Computed values

* amorphous Al2O3 with 7.2 OH per nm², reaction O-H* + AlMe3 → O-AlMe2* + CH4 (AlMe3 = trimethylaluminium) at a full inhibitor layer of (dimethylamino)trimethylsilane (bound by SiMe3(NMe2) + H* → SiC3H9* + C2H7N; 2.7 per nm²), 1.11 nm² cell, gas at 10 Pa: transition-state theory on r²SCAN+rVV10 (remark: not checked against measurements; one patch of a glass that a learned potential made; the slab has a lower form; with estimated vibrations) Arrhenius activation energy of the reaction from the adsorbed state at 250 °C 0.57 eV, log10(ν / s⁻¹) of the reaction out of the adsorbed state at 250 °C 13.1, lg(k/s⁻¹) for the reaction starting from the adsorbed state, 250 °C 7.6, log10 of the back-reaction rate constant in s⁻¹ at 250 °C -8.5, E$_{a}$,des of the gaseous product at 250 °C (Arrhenius) 0.05 eV, log10 A (s⁻¹) for desorption of the gaseous product at 250 °C 13.1
* a-SiO$_{2}$ (4.1 OH/nm²), reaction Mo(CO)6 → Mo(CO)5* + CO at a full inhibitor layer of CF3COOH (bound by CF3COOH + OH* → C2O2F3* + H2O; 3.4 per nm²), less one molecule per cell,, 1.45 nm² supercell, gas pressure 10 Pa: transition-state theory on HSE06-D3(BJ)//r²SCAN+rVV10 (remark: not checked against measurements; one patch of a glass that a learned potential made; the slab has a lower form; with estimated vibrations) Arrhenius activation energy of the reaction from the adsorbed state at 250 °C 1.46 eV, lg(k/s⁻¹) for the reaction starting from the adsorbed state, 250 °C -1.8, log10 of the back-reaction rate constant in s⁻¹ at 250 °C 8.0, E$_{a}$,des of the gaseous product at 250 °C (Arrhenius) 0.11 eV, log10 of the desorption rate constant of the gaseous product in s⁻¹ at 250 °C 12.5, log10 of the reaction probability at 250 °C -13.3
* clean (110) surface of tungsten, reaction HfCp(NMe2)3 → C11H22HfN3* + H* (by C-H scission; HfCp(NMe2)3 = (cyclopentadienyl)tris(dimethylamido)hafnium) at a full inhibitor layer of isopropanol (bound by iPrOH → C3H7O* + ½ H2; 4.0 per nm²), 1.48 nm² supercell, gas pressure 10 Pa: transition-state theory on optB88-vdW//r²SCAN+rVV10 (remark: not checked against measurements; the top may be a constrained point on the way into the layer; with estimated vibrations) Arrhenius activation energy of the reaction from the adsorbed state at 250 °C 2.02 eV, lg(k/s⁻¹) for the reaction starting from the adsorbed state, 250 °C -11.2, log10 of the back-reaction rate constant in s⁻¹ at 250 °C 7.8, log10 of the reaction probability at 250 °C -22.3
* pristine TiN(100), reaction Mo(cht)(CO)3 → Mo(cht)(CO)2* + CO* (Mo(cht)(CO)3 = tricarbonyl(cycloheptatriene)molybdenum), 1.16 nm² supercell, gas pressure 10 Pa: transition-state theory on r²SCAN+rVV10 (remark: this method missed its lab check on sticking probabilities; the adsorbed molecule has a nearly broken bond) Arrhenius activation energy of the reaction from the adsorbed state at 250 °C 1.25 eV, log10(ν / s⁻¹) of the reaction out of the adsorbed state at 250 °C 12.3, lg(k/s⁻¹) for the reaction starting from the adsorbed state, 250 °C 0.3, base-10 logarithm of the per-site forward rate in s⁻¹ at 250 °C, assuming no reverse reaction 0.3
* amorphous Si$_{3}$N$_{4}$ with 4.3×10¹⁴ cm⁻² NH$_{2}$ and 4.3×10¹⁴ cm⁻² NH, reaction [C5H7O2]* + Mo(PhEt)2 → [C5H7O2]Mo(PhEt)* + PhEt (Mo(PhEt)2 = bis(ethylbenzene)molybdenum) at a full inhibitor layer of acetylacetone (enol) (bound by Hacac + NH2* → C5H7O2* + NH3; 3.4 per nm²), 1.16 nm² supercell, gas pressure 10 Pa: transition-state theory on optB88-vdW//r²SCAN+rVV10 (remark: not checked against measurements; from a constrained structure, not a true saddle; its edge-sharing tetrahedra may be unusually reactive; one patch of a glass that a learned potential made; the products lie above the transition state; the slab has a lower form; with estimated vibrations) Arrhenius activation energy of the reaction from the adsorbed state at 250 °C 1.81 eV, lg(k/s⁻¹) for the reaction starting from the adsorbed state, 250 °C -5.8, log10 of the reaction probability at 250 °C -14.7
* clean (110) surface of molybdenum, reaction Ru(tmm)(CO)3 → Ru(tmm)(CO)2* + CO* (Ru(tmm)(CO)3 = tricarbonyl(trimethylenemethane)ruthenium) at a full inhibitor layer of trimethoxy(propyl)silane (bound by Si(nPr)(OMe)3 → SiC5H13O2* + CH2O* + ½ H2; 2.0 per nm²), less one molecule per cell,, 1.54 nm² supercell, gas pressure 10 Pa: transition-state theory on optB88-vdW//r²SCAN+rVV10 (remark: not checked against measurements; the inhibitors move aside, over an unknown barrier; with estimated vibrations) Arrhenius activation energy of the reaction from the adsorbed state at 250 °C 0.65 eV, lg(k/s⁻¹) for the reaction starting from the adsorbed state, 250 °C 6.8, log10 of the back-reaction rate constant in s⁻¹ at 250 °C 12.7, base-10 logarithm of the per-site forward rate in s⁻¹ at 250 °C, assuming no reverse reaction 4.2
* clean (111) surface of platinum, reaction Ru(tmm)(CO)3 → C7H5O3Ru* + H* (by C-H scission; Ru(tmm)(CO)3 = tricarbonyl(trimethylenemethane)ruthenium), 1.07 nm² supercell, gas pressure 10 Pa: transition-state theory on r²SCAN+rVV10 (remark: this method missed its lab check on sticking probabilities; its electronic state is in doubt; the adsorbed molecule has a nearly broken bond; with estimated vibrations) Arrhenius activation energy of the reaction from the adsorbed state at 250 °C 0.87 eV, log10(ν / s⁻¹) of the reaction out of the adsorbed state at 250 °C 13.4, lg(k/s⁻¹) for the reaction starting from the adsorbed state, 250 °C 5.0
* clean (0001) surface of ruthenium, reaction RuCpEt(CO)2 → C9H9O2Ru* + H* (by C-H scission; RuCpEt(CO)2 = dicarbonyl(cyclopentadienyl)(ethyl)ruthenium) at a full inhibitor layer of acetic acid (bound by AcOH → C2H3O2* + ½ H2; 7.6 per nm²), less one molecule per cell,, 1.57 nm² supercell, gas pressure 10 Pa: transition-state theory on rev-vdW-DF2//r²SCAN+rVV10 (remark: not checked against measurements; with estimated vibrations) Arrhenius activation energy of the reaction from the adsorbed state at 250 °C 1.14 eV, lg(k/s⁻¹) for the reaction starting from the adsorbed state, 250 °C 0.0, log10 of the reaction probability at 250 °C -14.9
* a-Ta$_{2}$O$_{5}$ (4.7 OH/nm²), reaction O-H* + Ru(tmm)(CO)3 → O-Ru(CO)3(tmm·H)* (Ru(tmm)(CO)3 = tricarbonyl(trimethylenemethane)ruthenium) at a full inhibitor layer of bis(dimethylamino)dimethylsilane (bound by SiMe2(NMe2)2 + H* → SiC4H12N* + C2H7N; 3.1 per nm²), less one molecule per cell,, 1.27 nm² supercell, gas pressure 10 Pa: transition-state theory on HSE06-D3(BJ)//r²SCAN+rVV10 (remark: not checked against measurements; from a constrained structure, not a true saddle; one patch of a glass that a learned potential made; the slab has a lower form; with estimated vibrations) Arrhenius activation energy of the reaction from the adsorbed state at 250 °C 1.11 eV, lg(k/s⁻¹) for the reaction starting from the adsorbed state, 250 °C 2.2, log10 of the back-reaction rate constant in s⁻¹ at 250 °C 5.3, base-10 logarithm of the per-site forward rate in s⁻¹ at 250 °C, assuming no reverse reaction -6.9
* model native oxide of Cu: Cu$_{2}$O(100), bridging OH coverage 5.6 per nm², reaction Ru(EtCp)2 → C14H17Ru* + H* (by C-H scission, and then H2O leaves to the gas; Ru(EtCp)2 = bis(ethylcyclopentadienyl)ruthenium) at a full inhibitor layer of acetylacetone (enol) (bound by Hacac + OH* → C5H7O2* + H2O; 2.8 per nm²), less one molecule per cell,, 1.43 nm² supercell, gas pressure 10 Pa: transition-state theory on optB88-vdW//r²SCAN+rVV10 (remark: not checked against measurements; with estimated vibrations) Arrhenius activation energy of the reaction from the adsorbed state at 250 °C 1.41 eV, lg(k/s⁻¹) for the reaction starting from the adsorbed state, 250 °C -0.1, log10 of the back-reaction rate constant in s⁻¹ at 250 °C 5.1, log10 of the reaction probability at 250 °C -8.8
* hydroxylated ZrO$_{2}$($\bar{1}$11) in the monoclinic phase, with 4.5 bridging OH/nm², reaction O-H* + Ru(tmm)(CO)3 → O-Ru(CO)3(tmm·H)* (Ru(tmm)(CO)3 = tricarbonyl(trimethylenemethane)ruthenium) at a full inhibitor layer of trimethoxy(propyl)silane (bound by Si(nPr)(OMe)3 + H* → SiC5H13O2* + CH4O; 2.3 per nm²), less one molecule per cell,, 1.33 nm² supercell, gas pressure 10 Pa: transition-state theory on optB88-vdW//r²SCAN+rVV10 (remark: not checked against measurements; from a constrained structure, not a true saddle; the true top may be higher; with estimated vibrations) Arrhenius activation energy of the reaction from the adsorbed state at 250 °C 1.09 eV, lg(k/s⁻¹) for the reaction starting from the adsorbed state, 250 °C 2.0, log10 of the back-reaction rate constant in s⁻¹ at 250 °C 9.1, base-10 logarithm of the per-site forward rate in s⁻¹ at 250 °C, assuming no reverse reaction 0.7
* clean (111) surface of copper, reaction Zr(NMe2)4 → C8H23N4Zr* + H* (by C-H scission; Zr(NMe2)4 = tetrakis(dimethylamido)zirconium), 0.88 nm² supercell, gas pressure 10 Pa: transition-state theory on r²SCAN+rVV10 (remark: this method missed its lab check on sticking probabilities; crowded by its periodic images; with estimated vibrations) Arrhenius activation energy of the reaction from the adsorbed state at 250 °C 0.72 eV, log10(ν / s⁻¹) of the reaction out of the adsorbed state at 250 °C 14.3, lg(k/s⁻¹) for the reaction starting from the adsorbed state, 250 °C 7.3, log10 of the back-reaction rate constant in s⁻¹ at 250 °C 11.4, log10 of the reaction probability at 250 °C 0.0
* bare C54-TiSi2(001), reaction Ru(tmm)(CO)3 → Ru(tmm)(CO)2* + CO* (Ru(tmm)(CO)3 = tricarbonyl(trimethylenemethane)ruthenium) at a full inhibitor layer of aniline (bound by aniline → C6H6N* + H*; 4.5 per nm²), less one molecule per cell,, 1.57 nm² cell, gas at 10 Pa: transition-state theory on optB88-vdW//r²SCAN+rVV10 (remark: not checked against measurements; a spectator ligand has slipped on or left its metal; from a constrained structure, not a true saddle; other bonds change too; the inhibitors move aside, over an unknown barrier; the slab has a lower form; the top may be a constrained point on the way into the layer; with estimated vibrations) Arrhenius activation energy of the reaction from the adsorbed state at 250 °C 1.57 eV, lg(k/s⁻¹) for the reaction starting from the adsorbed state, 250 °C -3.6, log10 of the back-reaction rate constant in s⁻¹ at 250 °C 9.9, base-10 logarithm of the per-site forward rate in s⁻¹ at 250 °C, assuming no reverse reaction -10.2
* amorphous HfO2 with 6.7 OH per nm², reaction O-H* + HfCp(OMe)3 → O-Hf(C5H5)(OMe)2* + MeOH (HfCp(OMe)3 = (cyclopentadienyl)trimethoxohafnium), 1.19 nm² cell, gas at 10 Pa: transition-state theory on r²SCAN+rVV10 (remark: this method missed its lab check on sticking probabilities; one patch of a glass that a learned potential made) Arrhenius activation energy of the reaction from the adsorbed state at 250 °C 0.82 eV, log10(ν / s⁻¹) of the reaction out of the adsorbed state at 250 °C 13.7, lg(k/s⁻¹) for the reaction starting from the adsorbed state, 250 °C 5.8, log10 of the reaction probability at 250 °C 0.0